{"formula": "LaSc5O9", "sg": "#8", "case": "-0.8% [010] uniaxial strain", "xc": "GGA-PBEsol", "static dielectric constant ε_0": 23.7}
{"formula": "Ag2SnGeTe4", "sg": "#42", "xc": "GGA-PBEsol", "remark": "without LO-TO splitting", "highest-frequency Γ mode without LO–TO splitting [cm-1]": 216}
{"formula": "LaAg5", "sg": "#216", "xc": "GGA-PBEsol", "minimum optical phonon frequency ω_min at the Γ point (imaginary modes negative) [cm-1]": 56.52}
{"formula": "MoIr3", "sg": "P63/mmc", "xc": "HSE", "D(E) averaged from about 0.4 eV below to about 0.4 eV above E_F [states/eV per atom]": 0.466}
{"formula": "RbTlCu2I4", "sg": "#23", "xc": "r2SCAN0", "calculated band-gap energy [eV]": 4.63}
{"formula": "SrLaAg2Si2", "sg": "#164", "case": "constrained to the SrLaAg2Ge2 lattice", "xc": "HSE", "minimum optical phonon frequency ω_min at the Γ point (imaginary modes negative) [cm-1]": 73.93}
{"formula": "AlN", "sg": "Fm-3m", "case": "-3% biaxial strain in the (110) plane", "xc": "MEAM (force field)", "energy relative to the unstrained structure [meV per atom]": 36.38, "direction-averaged in-plane stress σ_ip (positive for tension) [GPa]": -24.58}
{"formula": "MoRuNiAl", "sg": "F-43m", "case": "on the lattice of TiRuNiAl", "xc": "HSE", "D(E) averaged from about 0.2 eV below to about 0.2 eV above E_F [states/eV per atom]": 0.517, "spin polarization ratio near the Fermi energy [%]": 14.02, "highest spin magnetic moment among all atomic sites [μ_B]": 1.287}